Simulation summary

According to transition-state theory on rev-vdW-DF2//r2SCAN+rVV10 (no better than guessing on published processes), the initial uptake of bis(ethylcyclopentadienyl)ruthenium after the inhibitor (dimethylamino)trimethylsilane (100 Pa; a full layer wherever it stays) on bare W(110) against SiOCH (modelled by methylated amorphous SiO$_2$ with 2.8 Si-CH$_3$ and 1.4 OH per nm²) (gas-phase precursor at a pressure of 10 Pa) (remark: this method missed its lab check on sticking probabilities; first steps on ideal surfaces, not a film's selectivity; one patch of a glass that a learned potential made; the slab may have a lower form; this approach missed its lab check on selectivity; uptake on W(110) may be too high) has a log10 of the uptake rate on W(110) over that on SiOCH (150 °C) of 13.8, a log10 of the uptake rate on W(110) over that on SiOCH (250 °C) of 10.0 and a log10 of the uptake rate on W(110) over that on SiOCH (350 °C) of 7.8.